We ran r2SCAN+rVV10 on a freestanding (0001)-oriented α-Ga₂O₃ (corundum structure, R3̄c) film 8 cation layers thick (indexing cell: 5.0 × 5.0 × 13.4 Å, adsorbates: none) (remark: not checked against measurements) and found that its effective coordination number in cation layer 1 (counted from the surface, mean of both faces) is 4.3, its effective coordination number in cation layer 2 (counted from the surface, mean of both faces) is 5.9, its effective coordination number in cation layer 3 (counted from the surface, mean of both faces) is 5.7 and its effective coordination number in cation layer 4 (counted from the surface, mean of both faces) is 5.7. We ran r2SCAN+rVV10 on a free-standing (100) film of 6 cation layers cut from body-centred tetragonal (P42/mnm) ZnO (indexing cell: 5.5 × 5.5 × 3.3 Å, adsorbates: none) (remark: not checked against measurements) and found that its effective coordination number in cation layer 1 (counted from the surface, mean of both faces) is 3.4, its effective coordination number in cation layer 2 (counted from the surface, mean of both faces) is 3.9 and its effective coordination number in cation layer 3 (counted from the surface, mean of both faces) is 4.0. We ran r2SCAN+rVV10 on a free-standing (010) film of 6 cation layers cut from polar orthorhombic (Pca21) Hf0.5Zr0.5O2 (polar axis c, Hf and Zr in alternate planes, at -1.5% biaxial strain, bare) (remark: not checked against measurements) and found that its effective coordination number in cation layer 1 (counted from the surface, mean of both faces) is 5.5, its effective coordination number in cation layer 2 (counted from the surface, mean of both faces) is 6.9 and its effective coordination number in cation layer 3 (counted from the surface, mean of both faces) is 6.9. We ran r2SCAN+rVV10 on an isolated slab of 5 cation layers cleaved from bulk rutile SnO₂ (P42/mnm) along the (101) plane (without adsorbed species) (remark: not checked against measurements) and found that its effective coordination number in cation layer 1 (counted from the surface, mean of both faces) is 4.8, its effective coordination number in cation layer 2 (counted from the surface, mean of both faces) is 6.0 and its effective coordination number in cation layer 3 (counted from the surface, mean of both faces) is 6.0. When a free-standing (101) slab of tetragonal (P42/nmc) HfO₂ with 5 cation layers (Miller indices referred to a 3.6 × 3.6 × 5.2 Å cell, 1 HF adsorbed per 45 Å² surface cell on each side) is calculated with r2SCAN+rVV10 (remark: not checked against measurements), the effective coordination number in cation layer 1 (counted from the surface, mean of both faces) is 5.9, the effective coordination number in cation layer 2 (counted from the surface, mean of both faces) is 6.9 and the effective coordination number in cation layer 3 (counted from the surface, mean of both faces) is 6.9. When an unsupported 8-cation-layer slab model of the brookite TiO₂ (100) surface (indexing cell: 9.2 × 5.4 × 5.1 Å, adsorbates: none) is calculated with r2SCAN+rVV10 (remark: not checked against measurements), the effective coordination number in cation layer 1 (counted from the surface, mean of both faces) is 4.3, the effective coordination number in cation layer 2 (counted from the surface, mean of both faces) is 5.9, the effective coordination number in cation layer 3 (counted from the surface, mean of both faces) is 5.8 and the effective coordination number in cation layer 4 (counted from the surface, mean of both faces) is 5.8. We ran r2SCAN+rVV10 on a free-standing (001) film of 3 cation layers cut from polar orthorhombic (Pca21) ZrO2 (polar axis c, 1×2 cell, with 1 × (O²⁻ added on the positive face and O²⁻ taken off on the negative face) per 53 Å² cell) (remark: not checked against measurements; it may have no barrier to the lower form; only metastable) and found that its effective coordination number in cation layer 1 (counted from the polarization's positive face) is 4.7, its effective coordination number in cation layer 2 (counted from the polarization's positive face) is 6.5 and its effective coordination number in cation layer 3 (counted from the polarization's positive face) is 5.0. We ran r2SCAN+rVV10 on an isolated slab of 7 cation layers cleaved from bulk rutile GeO₂ (P42/mnm) along the (101) plane (without adsorbed species) (remark: not checked against measurements) and found that its effective coordination number in cation layer 1 (counted from the surface, mean of both faces) is 4.1, its effective coordination number in cation layer 2 (counted from the surface, mean of both faces) is 6.0, its effective coordination number in cation layer 3 (counted from the surface, mean of both faces) is 6.0 and its effective coordination number in cation layer 4 (counted from the surface, mean of both faces) is 6.0. When a (0001)-cut slab of B4 (wurtzite, P63mc) AlN with 6 cationic layers and vacuum on both sides (NH₂⁻/H⁺ adsorbed on the positive/negative polar surface, 3 of each per 2×2 supercell of area 33 Å²) is calculated with r2SCAN+rVV10 (remark: not checked against measurements), the effective coordination number in cation layer 1 (counted from the polarization's positive face) is 3.9, the effective coordination number in cation layer 2 (counted from the polarization's positive face) is 4.0, the effective coordination number in cation layer 3 (counted from the polarization's positive face) is 4.0, the effective coordination number in cation layer 4 (counted from the polarization's positive face) is 4.0, the effective coordination number in cation layer 5 (counted from the polarization's positive face) is 4.0 and the effective coordination number in cation layer 6 (counted from the polarization's positive face) is 3.9. When a freestanding (100) film of cubic-phase CeO₂ (fluorite, space group Fm-3m) with a thickness of 6 cation layers (4 H₂O adsorbed on each surface per 29 Å² cell) is calculated with r2SCAN+rVV10 (remark: not checked against measurements), the effective coordination number in cation layer 1 (counted from the surface, mean of both faces) is 8.0, the effective coordination number in cation layer 2 (counted from the surface, mean of both faces) is 7.9 and the effective coordination number in cation layer 3 (counted from the surface, mean of both faces) is 8.0. When a freestanding (011̄2)-oriented α-Al₂O₃ (corundum structure, R3̄c) film 8 cation layers thick (indexed in a 4.8 × 4.8 × 13.0 Å basis, double-sided replacement of oxygen with NH, 1 per side per 24 Å² cell) is calculated with r2SCAN+rVV10 (remark: not checked against measurements), the effective coordination number in cation layer 1 (counted from the surface, mean of both faces) is 4.8, the effective coordination number in cation layer 2 (counted from the surface, mean of both faces) is 5.8, the effective coordination number in cation layer 3 (counted from the surface, mean of both faces) is 5.8 and the effective coordination number in cation layer 4 (counted from the surface, mean of both faces) is 5.8. We ran r2SCAN+rVV10 on a freestanding (110)-oriented film of rocksalt MgO (Fm-3m, 3 cation layers thick) (without adsorbed species) (remark: not checked against measurements) and found that its effective coordination number in cation layer 1 (counted from the surface, mean of both faces) is 4.0 and its effective coordination number in cation layer 2 (counted from the surface, mean of both faces) is 6.0.